Relaxed structures from a DFT study of Sn at the Σ5 (310)[001] symmetric tilt grain boundary in bcc W

They can include metastable forms and reference structures, such as a clean host or a free molecule. Learned potentials proposed many of the starting structures, and made any amorphous part.

A periodic cell (SnW129), relaxed in r2SCAN with the first 15 atoms held:
130
Lattice="7.9225 5.0106 0 -7.9225 5.0106 0 0 0 26.6772" pbc="T T T"
W -6.338 4.475 0
W -3.169 4.475 0
W 0 4.475 0
W 3.169 4.476 0
W 6.338 4.475 0
W 0.373 1.506 1.23
W -4.381 6.518 1.23
W -1.212 6.517 1.23
W 1.957 6.517 1.23
W 5.126 6.517 1.23
W -0.372 1.506 25.447
W -5.125 6.518 25.447
W -1.957 6.517 25.447
W 1.212 6.517 25.447
W 4.381 6.517 25.447
W -4.455 3.512 2.143
W -1.287 3.512 2.143
W 1.883 3.513 2.143
W 5.052 3.513 2.143
W 0.298 8.523 2.144
W -6.031 5.498 3.158
W -2.863 5.499 3.157
W 0.306 5.498 3.159
W 3.475 5.498 3.159
W 6.644 5.499 3.159
W -2.862 2.51 4.169
W 0.307 2.509 4.169
W 3.475 2.51 4.17
W -1.277 7.521 4.169
W 1.893 7.52 4.17
W -4.45 4.505 5.154
W -1.281 4.507 5.155
W 1.889 4.509 5.157
W 5.058 4.509 5.156
W 0.304 9.519 5.158
W 1.892 1.5 6.15
W -2.861 6.51 6.148
W -1.276 1.497 6.153
W 0.309 6.512 6.154
W 3.477 6.509 6.154
W -2.863 3.503 7.167
W 0.307 3.505 7.159
W 3.478 3.506 7.162
W -1.277 8.516 7.166
W 1.893 8.515 7.165
W -4.45 5.502 8.144
W -1.277 5.501 8.147
W 0.305 0.493 8.164
W 1.89 5.508 8.164
W 5.056 5.508 8.165
W -1.273 2.486 9.146
W 1.885 2.497 9.137
W -2.862 7.506 9.132
W 0.309 7.504 9.154
W 3.473 7.503 9.152
W -2.846 4.504 10.147
W -6.036 4.51 10.166
W 0.318 4.503 10.158
W 3.476 4.52 10.165
W 6.637 4.521 10.166
W -4.469 6.508 11.093
W -1.261 6.499 11.129
W 0.287 1.488 11.191
W 1.887 6.497 11.191
W 5.045 6.503 11.195
W -4.407 3.489 12.08
W -1.196 3.485 12.099
W 1.964 3.484 12.098
W 5.124 3.503 12.091
W 0.353 8.506 12.11
W -6.348 5.522 13.344
W 0.007 5.523 13.332
W 3.158 5.521 13.344
W 6.346 5.521 13.334
Sn -3.17 5.689 13.338
W -5.145 3.485 14.578
W -1.935 3.489 14.597
W 1.228 3.496 14.566
W 4.381 3.502 14.585
W -0.382 8.493 14.579
W -0.307 1.487 15.485
W -5.082 6.499 15.545
W 1.293 6.5 15.485
W 4.458 6.503 15.481
W -1.873 6.51 15.584
W -6.66 4.504 16.519
W -3.494 4.504 16.53
W -0.305 4.509 16.511
W 2.867 4.521 16.511
W 6.028 4.521 16.512
W -1.889 2.493 17.525
W 1.275 2.495 17.523
W -3.476 7.507 17.544
W -0.302 7.508 17.54
W 2.857 7.497 17.531
W -0.308 0.496 18.512
W -5.063 5.501 18.529
W -1.891 5.502 18.532
W 1.276 5.505 18.512
W 4.447 5.508 18.512
W -3.477 3.503 19.509
W -0.31 3.505 19.512
W 2.859 3.505 19.511
W -1.895 8.517 19.515
W 1.276 8.516 19.517
W -1.893 1.498 20.523
W 1.275 1.501 20.523
W -3.478 6.509 20.529
W -0.308 6.51 20.527
W 2.86 6.507 20.524
W -5.06 4.506 21.522
W -1.891 4.505 21.522
W 1.278 4.508 21.519
W 4.446 4.509 21.52
W -0.306 9.52 21.52
W -3.479 2.509 22.508
W -0.311 2.508 22.508
W 2.859 2.51 22.508
W -1.894 7.52 22.508
W 1.275 7.519 22.509
W -6.645 5.498 23.518
W -3.476 5.499 23.52
W -0.308 5.498 23.52
W 2.861 5.499 23.519
W 6.03 5.498 23.518
W -5.054 3.512 24.535
W -1.885 3.512 24.535
W 1.283 3.512 24.534
W 4.452 3.513 24.535
W -0.301 8.523 24.533

A periodic cell (SnW129), relaxed in r2SCAN with the first 15 atoms held:
130
Lattice="7.9225 5.0106 0 -7.9225 5.0106 0 0 0 26.6772" pbc="T T T"
W -6.338 4.475 0
W -3.169 4.475 0
W 0 4.475 0
W 3.169 4.476 0
W 6.338 4.475 0
W 0.373 1.506 1.23
W -4.381 6.518 1.23
W -1.212 6.517 1.23
W 1.957 6.517 1.23
W 5.126 6.517 1.23
W -0.372 1.506 25.447
W -5.125 6.518 25.447
W -1.957 6.517 25.447
W 1.212 6.517 25.447
W 4.381 6.517 25.447
W -4.457 3.511 2.144
W -1.288 3.51 2.142
W 1.881 3.511 2.145
W 5.05 3.51 2.143
W 0.297 8.522 2.146
W -6.034 5.495 3.156
W -2.865 5.496 3.162
W 0.303 5.495 3.155
W 3.473 5.495 3.159
W 6.641 5.495 3.159
W -2.867 2.505 4.17
W 0.301 2.506 4.171
W 3.472 2.504 4.168
W -1.282 7.515 4.17
W 1.887 7.517 4.17
W -4.455 4.502 5.158
W -1.288 4.501 5.154
W 1.881 4.504 5.159
W 5.052 4.501 5.155
W 0.298 9.512 5.161
W 1.884 1.491 6.147
W 0.296 6.501 6.149
W -1.285 1.492 6.154
W -2.871 6.505 6.167
W 3.468 6.503 6.153
W -2.871 3.495 7.165
W 0.297 3.494 7.168
W 3.468 3.491 7.155
W -1.287 8.506 7.159
W 1.881 8.506 7.169
W 0.297 0.487 8.159
W -4.462 5.493 8.157
W -1.292 5.493 8.152
W 1.873 5.496 8.153
W 5.049 5.499 8.154
W 1.872 2.474 9.141
W 0.298 7.486 9.147
W -1.292 2.486 9.155
W -2.875 7.499 9.175
W 3.465 7.499 9.154
W 3.424 4.523 10.111
W 6.655 4.514 10.138
W -6.049 4.498 10.169
W -2.877 4.488 10.167
W 0.286 4.499 10.163
W 0.282 1.483 11.189
W -1.277 6.443 11.152
W -4.508 6.454 11.155
W 1.869 6.494 11.179
W 5.03 6.473 11.183
W -4.406 3.48 12.105
W -1.228 3.477 12.105
W 1.927 3.501 12.084
Sn 5.067 3.492 12.136
W 0.363 8.491 12.111
W -3.18 5.508 13.325
W -6.345 5.536 13.351
W -0.024 5.544 13.35
W 3.133 5.586 13.387
W 6.348 5.636 13.412
W -5.103 3.51 14.579
W -1.94 3.515 14.578
W 1.217 3.508 14.569
W -0.328 8.536 14.599
W 4.41 3.505 14.678
W -0.285 1.513 15.511
W -5.041 6.52 15.487
W -1.862 6.511 15.497
W 1.299 6.515 15.488
W 4.469 6.527 15.51
W -6.63 4.527 16.513
W -3.464 4.534 16.515
W -0.29 4.531 16.512
W 2.875 4.527 16.52
W 6.042 4.529 16.527
W -1.881 2.507 17.53
W 1.291 2.507 17.532
W -3.466 7.514 17.541
W -0.297 7.515 17.531
W 2.871 7.514 17.526
W -0.294 0.507 18.518
W -5.049 5.517 18.513
W -1.884 5.517 18.515
W 1.283 5.52 18.516
W 4.458 5.518 18.52
W -3.469 3.514 19.511
W -0.299 3.515 19.512
W 2.87 3.515 19.512
W -1.884 8.523 19.514
W 1.284 8.526 19.512
W -1.885 1.507 20.526
W 1.284 1.506 20.526
W -3.469 6.516 20.527
W -0.299 6.516 20.524
W 2.868 6.518 20.526
W -5.053 4.514 21.519
W -1.885 4.513 21.52
W 1.284 4.513 21.52
W 4.453 4.514 21.521
W -0.3 9.524 21.521
W -3.474 2.514 22.508
W -0.304 2.515 22.508
W 2.865 2.515 22.509
W -1.89 7.525 22.508
W 1.279 7.525 22.507
W -6.642 5.502 23.518
W -3.473 5.502 23.518
W -0.304 5.502 23.518
W 2.865 5.502 23.519
W 6.034 5.503 23.519
W -5.052 3.515 24.534
W -1.883 3.515 24.534
W 1.287 3.514 24.534
W 4.455 3.515 24.534
W -0.298 8.525 24.535

A periodic cell (SnW129), relaxed in r2SCAN with the first 15 atoms held:
130
Lattice="7.9225 5.0106 0 -7.9225 5.0106 0 0 0 26.6772" pbc="T T T"
W -6.338 4.475 0
W -3.169 4.475 0
W 0 4.475 0
W 3.169 4.476 0
W 6.338 4.475 0
W 0.373 1.506 1.23
W -4.381 6.518 1.23
W -1.212 6.517 1.23
W 1.957 6.517 1.23
W 5.126 6.517 1.23
W -0.372 1.506 25.447
W -5.125 6.518 25.447
W -1.957 6.517 25.447
W 1.212 6.517 25.447
W 4.381 6.517 25.447
W -4.455 3.511 2.142
W -1.286 3.512 2.147
W 1.883 3.511 2.143
W 5.051 3.512 2.145
W 0.298 8.523 2.145
W -6.034 5.498 3.16
W -2.865 5.497 3.159
W 0.306 5.497 3.159
W 3.474 5.498 3.16
W 6.642 5.496 3.16
W -2.866 2.507 4.171
W 0.302 2.508 4.17
W 3.471 2.509 4.175
W -1.281 7.518 4.171
W 1.887 7.52 4.173
W -4.452 4.505 5.155
W -1.285 4.508 5.167
W 1.881 4.505 5.154
W 5.053 4.505 5.16
W 0.3 9.517 5.161
W -2.867 6.506 6.148
W 0.302 6.506 6.147
W -1.282 1.496 6.153
W 1.887 1.496 6.158
W 3.47 6.505 6.157
W -2.869 3.498 7.156
W 0.302 3.499 7.16
W 3.465 3.502 7.166
W -1.284 8.516 7.164
W 1.886 8.512 7.166
W 0.296 0.498 8.168
W -4.464 5.498 8.157
W -1.288 5.508 8.178
W 1.884 5.496 8.156
W 5.05 5.508 8.163
W -2.901 7.521 9.126
W 0.329 7.519 9.127
W -1.285 2.472 9.152
W 1.883 2.486 9.157
W 3.471 7.497 9.153
W -2.906 4.459 10.128
W 0.326 4.473 10.141
W -6.044 4.524 10.174
W 3.462 4.526 10.173
W 6.641 4.501 10.176
W 0.294 1.499 11.196
W -4.441 6.511 11.194
W 1.848 6.503 11.185
W 5.029 6.497 11.184
Sn -1.323 6.476 11.261
W -4.403 3.492 12.105
W -1.254 3.501 12.084
W 1.94 3.504 12.113
W 5.079 3.579 12.138
W 0.416 8.568 12.133
W 3.175 5.556 13.344
W 6.329 5.588 13.349
W -3.247 5.493 13.416
W -6.35 5.557 13.367
W 0.023 5.501 13.451
W -5.121 3.495 14.578
W -1.934 3.48 14.584
W 1.236 3.494 14.588
W 4.383 3.5 14.576
W -0.361 8.527 14.586
W -0.29 1.494 15.51
W -5.04 6.499 15.508
W -1.872 6.504 15.485
W 1.296 6.502 15.503
W 4.46 6.504 15.502
W -6.635 4.515 16.515
W -3.464 4.513 16.516
W -0.3 4.517 16.521
W 2.87 4.518 16.521
W 6.037 4.518 16.514
W -1.885 2.495 17.53
W 1.286 2.495 17.531
W -3.465 7.504 17.523
W -0.3 7.507 17.524
W 2.871 7.51 17.53
W -0.3 0.497 18.517
W -5.051 5.508 18.517
W -1.883 5.508 18.51
W 1.285 5.508 18.513
W 4.455 5.507 18.516
W -3.47 3.506 19.511
W -0.301 3.506 19.512
W 2.868 3.507 19.512
W -1.886 8.517 19.51
W 1.283 8.517 19.51
W -1.887 1.499 20.524
W 1.282 1.499 20.524
W -3.472 6.51 20.522
W -0.302 6.51 20.523
W 2.867 6.51 20.524
W -5.055 4.508 21.519
W -1.886 4.509 21.518
W 1.283 4.508 21.518
W 4.451 4.507 21.518
W -0.302 9.519 21.519
W -3.475 2.51 22.506
W -0.306 2.51 22.507
W 2.864 2.509 22.507
W -1.89 7.52 22.507
W 1.278 7.521 22.506
W -6.642 5.499 23.518
W -3.473 5.499 23.517
W -0.304 5.499 23.518
W 2.864 5.499 23.518
W 6.033 5.499 23.518
W -5.052 3.512 24.534
W -1.884 3.513 24.534
W 1.285 3.513 24.534
W 4.455 3.513 24.534
W -0.299 8.523 24.534

A periodic cell (SnW129), relaxed in r2SCAN with the first 15 atoms held:
130
Lattice="7.9225 5.0106 0 -7.9225 5.0106 0 0 0 26.6772" pbc="T T T"
W -6.338 4.475 0
W -3.169 4.475 0
W 0 4.475 0
W 3.169 4.476 0
W 6.338 4.475 0
W 0.373 1.506 1.23
W -4.381 6.518 1.23
W -1.212 6.517 1.23
W 1.957 6.517 1.23
W 5.126 6.517 1.23
W -0.372 1.506 25.447
W -5.125 6.518 25.447
W -1.957 6.517 25.447
W 1.212 6.517 25.447
W 4.381 6.517 25.447
W -4.454 3.513 2.146
W -1.285 3.512 2.144
W 1.883 3.514 2.146
W 5.052 3.511 2.145
W 0.299 8.522 2.145
W -6.031 5.499 3.163
W -2.861 5.496 3.161
W 0.308 5.496 3.16
W 3.478 5.499 3.165
W 6.645 5.497 3.16
W -2.86 2.507 4.173
W 0.309 2.508 4.173
W 3.482 2.508 4.167
W -1.275 7.52 4.179
W 1.892 7.518 4.168
W -4.447 4.504 5.164
W -1.278 4.505 5.161
W 1.892 4.503 5.164
W 5.061 4.503 5.152
W 0.305 9.513 5.153
W -1.276 1.5 6.151
W 1.899 1.497 6.155
W -2.861 6.505 6.153
W 0.311 6.503 6.15
W 3.476 6.507 6.156
W -2.858 3.51 7.17
W 0.31 3.511 7.171
W 3.475 3.495 7.165
W -1.273 8.509 7.184
W 1.903 8.505 7.163
W 0.349 0.521 8.116
W 5.03 5.525 8.131
W -4.443 5.498 8.168
W -1.278 5.484 8.169
W 1.89 5.5 8.167
W -2.894 7.46 9.144
W 0.351 7.45 9.131
W -1.278 2.474 9.177
W 1.89 2.499 9.164
W 3.485 7.507 9.167
W -6.052 4.514 10.176
W -2.87 4.513 10.177
W 0.315 4.515 10.177
W 3.495 4.512 10.177
Sn 6.671 4.511 10.172
W 0.33 1.542 11.233
W -4.455 6.496 11.19
W -1.281 6.508 11.175
W 1.883 6.487 11.194
W 5.012 6.536 11.239
W -4.39 3.512 12.12
W -1.222 3.522 12.118
W 1.96 3.501 12.118
W 5.081 3.447 12.159
W 0.426 8.474 12.169
W -0.008 5.551 13.345
W -6.342 5.537 13.36
W 6.321 5.535 13.368
W -3.184 5.556 13.351
W 3.162 5.554 13.352
W -5.129 3.498 14.586
W -1.968 3.504 14.577
W 1.207 3.504 14.574
W 4.375 3.495 14.584
W -0.365 8.508 14.595
W -0.307 1.494 15.488
W -5.063 6.503 15.502
W -1.891 6.505 15.5
W 1.281 6.505 15.498
W 4.45 6.5 15.498
W -6.648 4.521 16.519
W -3.479 4.518 16.514
W -0.312 4.518 16.508
W 2.855 4.52 16.518
W 6.027 4.52 16.519
W -1.897 2.497 17.523
W 1.27 2.497 17.525
W -3.482 7.507 17.526
W -0.313 7.507 17.525
W 2.857 7.508 17.527
W -0.31 0.498 18.512
W -5.063 5.508 18.515
W -1.894 5.507 18.513
W 1.273 5.508 18.512
W 4.444 5.508 18.513
W -3.479 3.507 19.509
W -0.312 3.507 19.508
W 2.857 3.506 19.51
W -1.896 8.517 19.509
W 1.274 8.517 19.51
W -1.896 1.499 20.522
W 1.273 1.5 20.522
W -3.48 6.51 20.522
W -0.311 6.51 20.522
W 2.858 6.51 20.522
W -5.062 4.509 21.518
W -1.893 4.508 21.518
W 1.275 4.508 21.517
W 4.445 4.508 21.518
W -0.309 9.52 21.517
W -3.48 2.51 22.506
W -0.312 2.51 22.506
W 2.857 2.51 22.506
W -1.896 7.521 22.506
W 1.273 7.52 22.506
W -6.646 5.499 23.517
W -3.477 5.499 23.517
W -0.308 5.499 23.517
W 2.861 5.499 23.517
W 6.03 5.499 23.517
W -5.055 3.513 24.533
W -1.886 3.513 24.533
W 1.283 3.513 24.532
W 4.451 3.513 24.533
W -0.302 8.523 24.533

A slab (SnW130), relaxed in r2SCAN with the first 15 atoms held:
131
Lattice="7.9225 5.0106 0 -7.9225 5.0106 0 0 0 37.97" pbc="T T F"
W -0.352 1.51 18.25
W -5.105 6.521 18.25
W -1.937 6.521 18.25
W 1.232 6.521 18.25
W 4.401 6.521 18.25
W -6.332 4.482 19.484
W -3.163 4.482 19.484
W 0.006 4.482 19.484
W 3.174 4.482 19.484
W 6.343 4.482 19.484
W 0.369 1.511 20.71
W -4.384 6.522 20.71
W -1.216 6.522 20.71
W 1.953 6.522 20.71
W 5.122 6.522 20.71
W -6.628 5.44 6.496
W -3.459 5.44 6.496
W -0.29 5.44 6.496
W 2.879 5.44 6.496
W 6.047 5.44 6.496
W -5.047 3.555 7.309
W -1.878 3.555 7.309
W 1.291 3.555 7.309
W 4.46 3.555 7.309
W -0.293 8.566 7.309
W -0.291 1.514 8.282
W -5.045 6.525 8.282
W -1.876 6.525 8.282
W 1.293 6.525 8.282
W 4.462 6.525 8.282
W -6.628 4.503 9.321
W -3.459 4.503 9.321
W -0.29 4.503 9.321
W 2.879 4.503 9.321
W 6.048 4.503 9.321
W -1.874 2.494 10.307
W 1.295 2.494 10.307
W -3.458 7.505 10.307
W -0.289 7.505 10.307
W 2.88 7.505 10.307
W -0.293 0.501 11.31
W -5.046 5.511 11.31
W -1.877 5.511 11.31
W 1.291 5.511 11.31
W 4.46 5.511 11.31
W -3.465 3.511 12.311
W -0.296 3.511 12.311
W 2.873 3.511 12.311
W -1.88 8.522 12.311
W 1.289 8.522 12.311
W -1.874 1.506 13.316
W 1.295 1.506 13.316
W -3.458 6.516 13.316
W -0.289 6.516 13.316
W 2.88 6.516 13.316
W -5.042 4.515 14.317
W -1.873 4.515 14.317
W 1.296 4.515 14.317
W 4.465 4.515 14.317
W -0.288 9.526 14.317
W -3.462 2.517 15.304
W -0.293 2.517 15.304
W 2.876 2.517 15.304
W -1.877 7.528 15.304
W 1.291 7.528 15.304
W -6.629 5.505 16.316
W -3.46 5.505 16.316
W -0.292 5.505 16.316
W 2.877 5.505 16.316
W 6.047 5.505 16.316
W -5.04 3.518 17.337
W -1.871 3.517 17.337
W 1.298 3.518 17.336
W 4.467 3.518 17.336
W -0.286 8.528 17.337
W -4.455 3.518 21.63
W -1.286 3.518 21.631
W 1.883 3.518 21.632
W 5.051 3.518 21.631
W 0.298 8.529 21.631
W -6.035 5.505 22.649
W -2.866 5.504 22.649
W 0.303 5.505 22.649
W 3.471 5.505 22.649
W 6.641 5.504 22.649
W -2.866 2.515 23.658
W 0.305 2.515 23.66
W 3.472 2.515 23.66
W -1.28 7.526 23.659
W 1.888 7.527 23.66
W -1.284 4.513 24.648
W 5.054 4.513 24.648
W -4.454 4.511 24.65
W 1.885 4.514 24.651
W 0.302 9.523 24.65
W -1.284 1.505 25.642
W 1.885 1.505 25.647
W -2.87 6.516 25.642
W 0.302 6.516 25.648
W 3.467 6.516 25.648
W -2.868 3.51 26.654
W 0.306 3.507 26.658
W 3.472 3.507 26.659
W -1.277 8.521 26.653
W 1.889 8.519 26.664
W -1.273 5.503 27.648
W 5.05 5.504 27.648
W 0.306 0.499 27.662
W -4.45 5.509 27.662
W 1.889 5.498 27.666
W -1.289 2.499 28.623
W 1.888 2.498 28.645
W -2.858 7.511 28.622
W 0.306 7.5 28.649
W 3.47 7.499 28.65
W -6.038 4.508 29.691
W -2.866 4.515 29.665
W 0.302 4.51 29.697
W 3.467 4.511 29.697
W 6.635 4.514 29.664
W -1.276 6.54 30.636
W 5.045 6.543 30.636
W 0.25 1.552 30.669
W 1.885 6.545 30.676
W -4.402 6.563 30.669
W -1.341 3.45 31.46
W 1.888 3.402 31.49
W 5.118 3.446 31.46
W -4.442 3.464 31.496
W 0.292 8.474 31.494
Sn -6.038 5.516 32.75

A slab (SnW129), relaxed in r2SCAN with the first 15 atoms held:
130
Lattice="7.9225 5.0106 0 -7.9225 5.0106 0 0 0 37.97" pbc="T T F"
W -0.352 1.51 18.25
W -5.105 6.521 18.25
W -1.937 6.521 18.25
W 1.232 6.521 18.25
W 4.401 6.521 18.25
W -6.332 4.482 19.484
W -3.163 4.482 19.484
W 0.006 4.482 19.484
W 3.174 4.482 19.484
W 6.343 4.482 19.484
W 0.369 1.511 20.71
W -4.384 6.522 20.71
W -1.216 6.522 20.71
W 1.953 6.522 20.71
W 5.122 6.522 20.71
Sn -3.464 5.589 6.069
W 2.869 5.427 6.491
W 6.056 5.425 6.491
W -6.615 5.474 6.487
W -0.312 5.475 6.488
W 4.46 3.532 7.269
W 1.29 3.57 7.319
W -0.293 8.578 7.319
W -5.088 3.52 7.367
W -1.838 3.523 7.367
W -0.285 1.511 8.273
W -5.065 6.537 8.316
W -1.86 6.537 8.316
W 1.284 6.521 8.273
W 4.462 6.511 8.258
W -6.628 4.49 9.322
W -3.461 4.515 9.268
W -0.293 4.489 9.322
W 2.879 4.503 9.315
W 6.045 4.502 9.315
W -1.874 2.496 10.32
W 1.293 2.493 10.313
W -3.461 7.506 10.304
W -0.291 7.504 10.314
W 2.876 7.506 10.32
W -0.293 0.501 11.304
W -5.045 5.509 11.313
W -1.881 5.511 11.313
W 1.29 5.512 11.304
W 4.459 5.511 11.303
W -3.465 3.513 12.292
W -0.299 3.511 12.315
W 2.874 3.511 12.308
W -1.883 8.521 12.31
W 1.29 8.522 12.315
W -1.876 1.501 13.32
W 1.294 1.506 13.315
W -3.459 6.516 13.317
W -0.29 6.516 13.315
W 2.88 6.512 13.32
W -5.042 4.512 14.317
W -1.874 4.513 14.317
W 1.296 4.515 14.316
W 4.464 4.514 14.317
W -0.289 9.526 14.316
W -3.463 2.517 15.3
W -0.294 2.515 15.306
W 2.876 2.516 15.303
W -1.878 7.527 15.304
W 1.292 7.526 15.306
W -6.629 5.504 16.316
W -3.461 5.504 16.317
W -0.292 5.503 16.315
W 2.877 5.505 16.318
W 6.046 5.504 16.318
W -5.039 3.517 17.337
W -1.87 3.518 17.337
W 1.299 3.517 17.336
W 4.467 3.517 17.338
W -0.286 8.528 17.335
W -4.455 3.519 21.632
W -1.286 3.519 21.632
W 1.883 3.518 21.632
W 5.052 3.519 21.631
W 0.298 8.529 21.632
W -6.036 5.505 22.65
W -2.866 5.505 22.65
W 6.641 5.505 22.65
W 0.303 5.505 22.65
W 3.472 5.505 22.65
W -2.865 2.516 23.659
W 0.304 2.516 23.659
W 3.473 2.516 23.66
W -1.281 7.527 23.66
W 1.888 7.527 23.659
W -4.453 4.512 24.651
W -1.284 4.512 24.651
W 1.885 4.513 24.651
W 5.054 4.512 24.65
W 0.301 9.523 24.651
W -1.284 1.504 25.648
W 1.885 1.504 25.647
W -2.869 6.515 25.647
W 0.3 6.515 25.647
W 3.469 6.515 25.648
W -2.865 3.506 26.656
W 0.304 3.506 26.656
W 3.473 3.506 26.656
W -1.28 8.517 26.656
W 1.889 8.517 26.656
W 0.305 0.489 27.658
W -4.449 5.5 27.658
W -1.28 5.5 27.659
W 1.889 5.5 27.659
W 5.058 5.5 27.658
W -1.281 2.496 28.642
W 1.888 2.496 28.642
W -2.865 7.507 28.642
W 0.304 7.507 28.642
W 3.473 7.507 28.642
W -6.038 4.519 29.683
W -2.869 4.519 29.683
W 0.3 4.519 29.683
W 3.469 4.519 29.683
W 6.638 4.519 29.683
W 0.299 1.549 30.658
W -4.454 6.559 30.658
W -1.285 6.559 30.658
W 1.884 6.559 30.658
W 5.053 6.559 30.658
W -4.449 3.434 31.468
W -1.281 3.434 31.467
W 1.889 3.434 31.467
W 5.057 3.434 31.468
W 0.304 8.444 31.468

A slab (SnW129), relaxed in r2SCAN with the first 15 atoms held:
130
Lattice="7.9225 5.0106 0 -7.9225 5.0106 0 0 0 37.97" pbc="T T F"
W -0.352 1.51 18.25
W -5.105 6.521 18.25
W -1.937 6.521 18.25
W 1.232 6.521 18.25
W 4.401 6.521 18.25
W -6.332 4.482 19.484
W -3.163 4.482 19.484
W 0.006 4.482 19.484
W 3.174 4.482 19.484
W 6.343 4.482 19.484
W 0.369 1.511 20.71
W -4.384 6.522 20.71
W -1.216 6.522 20.71
W 1.953 6.522 20.71
W 5.122 6.522 20.71
W 2.926 5.415 6.488
W 6.003 5.414 6.488
W -6.689 5.492 6.504
W -0.228 5.492 6.504
W 1.342 3.544 7.324
W 4.463 3.553 7.331
W -0.34 8.555 7.324
W -5.156 3.55 7.4
W -1.764 3.552 7.4
W -0.28 1.512 8.277
W -5.04 6.506 8.285
W -1.878 6.505 8.284
W 1.284 6.522 8.277
W 4.463 6.539 8.259
W -6.626 4.486 9.325
W -3.459 4.511 9.268
W -0.29 4.486 9.325
W 2.886 4.504 9.329
W 6.041 4.503 9.329
W -1.877 2.498 10.335
W 1.305 2.485 10.304
W -3.459 7.492 10.297
W -0.299 7.496 10.304
W 2.883 7.508 10.334
W -0.291 0.499 11.308
W -5.039 5.503 11.313
W -1.884 5.503 11.313
W 1.292 5.509 11.309
W 4.461 5.51 11.306
W -3.464 3.507 12.297
W -0.293 3.509 12.314
W 2.877 3.507 12.31
W -1.883 8.517 12.31
W 1.288 8.52 12.315
W -1.874 1.5 13.321
W 1.294 1.506 13.313
W -3.458 6.514 13.317
W -0.288 6.516 13.312
W 2.88 6.51 13.321
W -5.043 4.511 14.316
W -1.871 4.512 14.316
W 1.299 4.514 14.317
W 4.466 4.512 14.315
W -0.29 9.524 14.316
W -3.461 2.517 15.301
W -0.292 2.514 15.305
W 2.877 2.515 15.303
W -1.877 7.526 15.304
W 1.292 7.526 15.305
W -6.628 5.504 16.315
W -3.46 5.504 16.317
W -0.292 5.503 16.314
W 2.877 5.504 16.317
W 6.047 5.504 16.318
W -5.039 3.517 17.337
W -1.871 3.518 17.337
W 1.299 3.517 17.335
W 4.467 3.518 17.336
W -0.286 8.528 17.334
W -4.455 3.519 21.631
W -1.286 3.518 21.63
W 1.884 3.518 21.631
W 5.052 3.519 21.631
W 0.298 8.529 21.631
W -6.035 5.504 22.649
W -2.866 5.506 22.649
W 0.303 5.504 22.649
W 3.472 5.505 22.649
W 6.64 5.505 22.649
W -2.865 2.516 23.66
W 0.303 2.515 23.659
W 3.474 2.515 23.66
W -1.281 7.525 23.66
W 1.889 7.526 23.659
W 1.885 4.513 24.648
W 0.301 9.524 24.648
W -4.451 4.512 24.651
W -1.285 4.511 24.65
W 5.054 4.514 24.651
W -1.286 1.505 25.648
W 1.886 1.505 25.642
W -2.868 6.515 25.647
W 0.3 6.516 25.642
W 3.471 6.516 25.648
W -2.864 3.508 26.664
W 0.301 3.51 26.654
W 3.475 3.507 26.658
W -1.281 8.518 26.659
W 1.892 8.521 26.654
W 0.297 0.493 27.648
W 1.897 5.503 27.648
W -4.447 5.51 27.662
W -1.281 5.509 27.662
W 5.058 5.497 27.666
W -1.283 2.488 28.65
W 1.88 2.499 28.623
W -2.865 7.509 28.645
W 0.312 7.511 28.622
W 3.475 7.499 28.649
W -6.04 4.514 29.664
W -2.868 4.508 29.691
W 0.304 4.514 29.665
W 3.472 4.51 29.697
W 6.636 4.51 29.697
W 0.292 1.532 30.636
W 1.894 6.539 30.636
W 5.054 6.545 30.676
W -4.503 6.562 30.669
W -1.232 6.563 30.669
W 1.829 3.45 31.461
W 5.058 3.401 31.491
W -4.461 3.463 31.495
W -1.272 3.464 31.496
W 0.366 8.457 31.46
Sn -2.868 5.515 32.749
